Simulation summary

| Compound | Symmetry | System | Functional | Remark | Result |
|---|---|---|---|---|---|
| interstitial H in amorphous Ga2O3 | - | mean over sites | r2SCAN | a learned potential made the glass; not checked against measurements; the RPA puts such levels lower in energy | transition level (+1/-1) below Ec -0.27 eV; thermodynamic transition level ε(+1/-1) measured downwards from the CBM, after any downhill hop in each charge state -0.27 eV; (+1/-1) CTL below the CBM (hydridic H only at charge -1) -0.39 eV |
| N vacancy in a stack of orthorhombic Hf0.5Zr0.5O2 between TiN(111) electrodes | - | 3.5 Å deep in the electrode from interface 1, site with 6 Ti nearest neighbours, areal density 6.3×10¹³ cm⁻² | LAK | one site in one model; the oxide holds a little charge at the Fermi level; only its sign was checked against measurements | electron injection barrier shift (positive = EWF increase) 0.03 eV |
| amorphous In-Ga-Zn oxide (In:Ga:Zn = 1:3:2) | - | interstitial H (charge 0; as H on metal; nearest metals Zn at 1.9 Å, Zn at 2.5 Å, Ga at 2.5 Å, Zn at 2.7 Å and Ga at 3.0 Å) | r2SCAN | not checked against measurements; a learned potential made the glass; the structure isn't a minimum in HSE06; this form is never the stable one in HSE06 | RMS field spread σB of the whole In, Ga and H EPR hyperfine pattern about its center of gravity 19.6 mT; rms width of the whole ESR spectrum from In, Ga and H hyperfine coupling with the dominant nucleus omitted 2.4 mT; participation ratio (PR) of the spin density as a fraction of a roughly 170-atom cell 0.029 |
| reaction Ni(tmeda)Cl2* + BH2* → Ni(tmeda)Cl* + BH2Cl* on Ni(111) | - | tmeda: tetramethylethylenediamine | RPBE//rev-vdW-DF2 | this method puts whole depositions too far uphill | ΔrE for separately adsorbed species -0.70 eV |
| atomic O adsorbed on Al/Ni-terminated NiAl(110) | - | - | rev-vdW-DF2 | - | shortest O-Al distance (adsorbate O, surface Al) 1.81 Å; shortest O-Ni distance (adsorbate O, surface Ni) 1.99 Å |
| gas-phase dissociative ionization e⁻ + n-C5H12 → nPr⁺ (rearranged) + C2H5 + 2 e⁻ | - | parent molecule: pentane | ωB97M-V//ωB97X-D3(BJ) | - | thermochemical threshold Eth(0 K) 10.79 eV |
| a-InGaZnO₄ with OH coverage of 6.9 nm⁻² | - | Si atom (bonded to 2 H and 2 I, and to O of the surface) of intact adsorbed SiH2I2, adsorbed at an areal density of 0.86/nm² | HSE06 ΔSCF on r²SCAN+rVV10 geometries | not checked against measurements; one small patch, and a learned potential made the glass; the surface is metastable, as it has a lower form; at best metastable, as a reacted form is lower | chemical shift of the silicon 2p3/2 binding energy relative to Si with 2 H and 2 I neighbours in SiH₂I₂ vapour -0.92 eV |
| native cobalt oxide, modelled as wurtzite CoO(0001) with 5.7 bridging OH/nm² | - | MoCl5 adsorbed on a full inhibitor layer of acetic acid (bound by AcOH + OH* → C2H3O2* + H2O; 5.7 per nm²), less one molecule per cell,, surface cell area 1.40 nm² | r²SCAN+rVV10 | it binds more strongly between the inhibitors | minimum interatomic distance between Cl of the adsorbed molecule and H of the substrate surface 2.21 Å; minimum interatomic distance between Cl of the adsorbed molecule and Co of the substrate surface 2.34 Å; vertical distance of the precursor's Mo above the undisturbed layer's highest heavy atom 0.8 Å; Bader net charge of the adsorbate -0.76 e |
| amorphous indium gallium zinc oxide (In:Ga:Zn = 1:1:4 in atomic ratio) with interstitial hydrogen | - | EF at the CBM, referenced to ½H₂ | HSE06 | a learned potential made the glass; the activation energy is too high, to judge by measurements | σ over samples of min E_f + Em (long-range), charge +1 0.11 eV |
| atomic H adsorbed on GaAs(100)-(2×2), ending in As-S pairs | - | areal density of adsorbates: 0.78 nm⁻² | ωB97M-V//r²SCAN+rVV10 | not checked against measurements; a bond of the surface opens | adsorption energy E_ads (negative = exothermic) -2.01 eV; E(adsorbate/surface) − E(surface) − ½E(H₂) 0.34 eV |
| P at the Σ17 (530)[001] symmetric tilt grain boundary in bcc Mo | - | 1.15 solute atoms per nm² | r2SCAN | this method missed its lab check | ΔE_seg of the lowest-energy segregation site vs. the most stable bulk Mo site (negative = favourable) -1.88 eV |
| beta-Si3N4 | P63/m | B on Si's site next to C on N's site, charge +1, spin 1/2, on the N site with 3 Si at a mean 1.73 Å, about C1 symmetry, nucleus: Si with 3 N at 1.71 to 1.73 Å and 1 C at 1.88 Å, 1.88 Å from the atom with the most spin | HSE06 | - | net unpaired spin inside the atomic Voronoi polyhedron 0.005 electrons; local s-channel spin population (PAW-sphere projection) -0.003 electrons; integrated p spin density inside the atomic PAW sphere -0.005 electrons; d-projected spin magnetization within the atom's PAW sphere 0.005 electrons |
| wurtzite beryllium monoxide | P6₃mc, hexagonal | In incorporated on the Be sublattice, defects of charge -1 at 1 × 10²⁰ cm⁻³, no scattering by free electrons or holes | HSE06 (partly with r²SCAN force constants) + T-matrix and Boltzmann transport | the same calculation in r2SCAN missed its lab check on dopants that give free carriers; from a small supercell, whose images affect the defect strongly | average phonon-defect scattering rate at 3 THz due to the mass difference only 19 ns⁻¹; average phonon-defect scattering rate at 4 THz due to the mass difference only 260 ns⁻¹; average phonon-defect scattering rate at 6 THz due to the mass difference only 160 ns⁻¹; average phonon-defect scattering rate at 8 THz due to the mass difference only 62 ns⁻¹; average phonon-defect scattering rate at 12 THz due to the mass difference only 49 ns⁻¹; average phonon-defect scattering rate at 16 THz due to the mass difference only 69 ns⁻¹ |
| the reaction CH3C(CH3)OH* → CH3C(CH3)O* + H* on Ir(111) | - | - | RPBE//rev-vdW-DF2 | - | energy barrier for the surface reaction from the adsorbed initial state 0.77 eV |
| bare TiN(100) surface | - | reaction [C5H9O2]* + MoO2Cl2 → Cl* + [C5H9O2]MoO2Cl* at a full inhibitor layer of pivalic acid (bound by tBuCOOH → C5H9O2* + ½ H2; 3.9 per nm²), 1.78 nm² supercell, gas pressure 10 Pa | transition-state theory on optB88-vdW//r²SCAN+rVV10 | not checked against measurements; from a constrained structure, not a true saddle; its electronic state is in doubt; the adsorbed precursor is ionized, so this holds only at about one per cell; the final products' energy is unknown; the reference layer relaxed to a lower form; with estimated vibrations | common logarithm of the net per-site reaction rate in s⁻¹ at 250 °C, competition from other reactions ignored -29.9; common logarithm of the net per-site reaction rate in s⁻¹ at 400 °C, competition from other reactions ignored -23.7; common logarithm of the net per-site reaction rate in s⁻¹ at 550 °C, competition from other reactions ignored -19.7 |
| gas-phase ion-pair formation e⁻ + ZnMeCl → ZnCl⁻ + CH3⁺ + e⁻ | - | - | CCSD(T)//ωB97X-D3(BJ) | not checked against measurements | thermochemical threshold Eth(0 K) 10.96 eV |
| penetration of atomic chlorine into the silicon-terminated (111) surface of NiSi₂ | - | starting at the energetically preferred surface site and ending at the preferred site in the first 2.58 Å below the surface, 2.0 Cl atoms/nm² | rev-vdW-DF2 | not checked against measurements; a lower route may have been missed; the saddle leads to a state with a displaced host atom | overall activation barrier Ea (not ZPE-corrected) 5.69 eV |
| Mg-doped wurtzite BeO with Mg on 4.17% of cation sites | - | unstressed single-domain crystal, disorder represented by a single Be₄₆Mg₂O₄₈ quasirandom cell | r²SCAN+rVV10 | not checked against measurements | elastic tensor component C11 437 GPa; elastic tensor component C12 129 GPa; elastic tensor component C13 98 GPa; elastic tensor component C33 463 GPa; elastic tensor component C44 139 GPa |
| aqueous conversion of [Cd(C6H4N3)(H2O)5]⁺ (octahedral, singlet, ligand bound by 1 ring N) to [Cd(C6H4N3)(H2O)4]⁺ (trigonal bipyramidal, singlet, ligand bound by 1 ring N) | - | balanced by liquid water; ligand, in any protonation state: benzotriazole | ωB97M-V/SMD//B3LYP-D4 with no outer waters | not checked against measurements | Gibbs energy change under standard-state conditions at 25 °C 7.5 kJ/mol |
| the reaction SiH* → H* + Si* on Si-terminated tetragonal WSi2(112) | - | - | harmonic transition-state theory on RPBE//rev-vdW-DF2 | - | log₁₀ of the forward rate constant kf (s⁻¹) at 200 °C 10.4; log₁₀ of the forward rate constant kf (s⁻¹) at 300 °C 10.9; log₁₀ of the forward rate constant kf (s⁻¹) at 400 °C 11.2; log10 of the reverse rate coefficient in s⁻¹ per surface site at 300 °C, for unit coverages of the reacting species 6.3 |
| h-BN-like AlN with 33.3% Nd substitution on the cation sublattice, layers constrained to be planar | - | no applied stress, one SQS realization with cell contents Al₃₂Nd₁₆N₄₈ | r²SCAN+rVV10 | - | effective CN of Al 3.7; mean Al bond length 1.930 Å; effective CN of Nd 4.4; mean Nd bond length 2.346 Å; effective CN of N 3.0; mean N bond length 1.958 Å |
| gas-phase reaction GeEt4 → GeHEt3 + C2H4 | - | - | transition-state theory on ωB97M-V//PBE0-D3(BJ) | not checked against measurements | base-10 logarithm of the high-pressure limiting rate constant (in s⁻¹) at 200 °C -27.6; base-10 logarithm of the high-pressure limiting rate constant (in s⁻¹) at 300 °C -20.3; base-10 logarithm of the high-pressure limiting rate constant (in s⁻¹) at 400 °C -15.1 |
| the gas-phase dissociative ionization e⁻ + SO2Cl2 → SOCl2 + O⁺ + 2 e⁻ | - | - | ωB97M-V//ωB97X-D3(BJ) | not checked against measurements | thermochemical threshold Eth(0 K) 17.75 eV |
| the gas-phase dissociative ionization e⁻ + InMe2(dmae) → InMe(dmae) + CH3⁺ + 2 e⁻ | - | dmae: 2-dimethylaminoethoxo | PBE0-D3(BJ)//ωB97X-D3(BJ) | not checked against measurements | thermochemical threshold Eth(0 K) 12.65 eV |
| one Pb atom on free-standing pristine monolayer 1H-MoS2 | - | where it lands, in a periodic sheet of 81 atoms | HSE06+rVV10 on r²SCAN+rVV10 geometries | - | absolute HOMO level on the vacuum scale, atom side -4.72 eV; E_LUMO vs. vacuum level on the side with the atom -4.02 eV |
| barium–mercury neutral-atom pair in isolation | - | lowest-energy state found, μ > 0 for Hg(δ+) polarity | scalar-relativistic r²SCAN | - | μ(R = 1.5 Å) -7.41 D; μ(R = 1.6 Å) -7.75 D; μ(R = 1.8 Å) -8.13 D; μ(R = 2 Å) -8.30 D; μ(R = 2.2 Å) -8.36 D; μ(R = 2.4 Å) -1.61 D |
| boron nitride | F-43m, cubic | H incorporated on the N sublattice, q = +2, without phonon-carrier scattering | r²SCAN + T-matrix and Boltzmann transport | this method missed its lab check on dopants that give free carriers; the defect's scattering is probably a little low | number density of defects degrading the 300 K lattice thermal conductivity by 10% 4.5e+18 cm^-3; number density of defects degrading the 300 K lattice thermal conductivity by 50% 6.7e+19 cm^-3 |
| Rh-for-Zr substitution in amorphous Ni₅₀Zr₅₀ | - | averaged over sites | RPBE on r²SCAN geometries | not checked against measurements; a learned potential made the glass; only 1 site gave a value; sites were chosen for an easy hop of the host's atom | impurity–vacancy binding energy with a neighboring V_Zr (positive values mean attraction) -0.20 eV; migration barrier into a neighboring Zr vacancy 0.72 eV |
| SiF₃–OSi(OH)₃ + H2O (aqueous Si–O cleavage assisted by HF, SiO₂ cluster model) | - | associative pathway, 3 additional explicit waters, etchant concentration 1 mol/L | r²SCAN-D4/SMD//B3LYP-D4 | this method missed its lab check | G(reactant complex) − G(separated reactants) at 25 °C 10.7 kJ/mol; first transition-state free energy with respect to infinitely separated reactants (silicon–oxygen bond formation and hydrogen transfer, 25 °C) 22.1 kJ/mol; ΔG of the first intermediate (adduct) vs. separated reactants at 25 °C 13.7 kJ/mol; ΔG of the second intermediate vs. separated reactants (adduct, 25 °C) 4.1 kJ/mol; Int3 adduct free energy vs. free reactants (25 °C) 22.0 kJ/mol; G(TS4) − G(separated reactants) for Si-O cleavage at 25 °C 29.2 kJ/mol |
| aqueous conversion of [Zn(C2H8N2)(OH)(H2O)2]⁺ (distorted trigonal bipyramidal, singlet, ligand bound by 2 amine N) to [Zn(C2H8N2)(OH)(H2O)]⁺ (tetrahedral, singlet, ligand bound by 2 amine N) | - | balanced by liquid water; ligand, in any protonation state: ethylenediamine | LC-ωPBE-D3(BJ)/SMD//B3LYP-D4 with no outer waters | not checked against measurements | Gibbs energy change under standard-state conditions at 25 °C -12.5 kJ/mol |
| amorphous InGaZnO_x (In/Ga/Zn molar ratio 2/2/1) | - | O atom (bonded to 1 In, 1 Ga and 2 Zn; 3.65 Å from the defect) at interstitial H (charge +1; as a hydroxyl; nearest metals Zn at 2.5 Å, Zn at 2.7 Å, Ga at 2.8 Å, In at 2.8 Å and In at 2.9 Å) | HSE06 on r²SCAN geometries | such values missed their lab check; a learned potential made the glass | nuclear quadrupole coupling constant C_Q of ¹⁷O 2.20 MHz |
| wurtzite GaN with Sc on 50% of the cation sites, with the dopants filling adjacent basal planes in turn | - | stress-free, Ga24Sc24N48 cell, single domain | LDA | the same calculation in r2SCAN+rVV10 missed its lab check | d33 piezoelectric coefficient 9.6 pm/V; d31 piezoelectric coefficient -4.1 pm/V; d15 piezoelectric coefficient -5.8 pm/V; clamped-film piezoelectric coefficient d33,f along c 5.35 pm/V |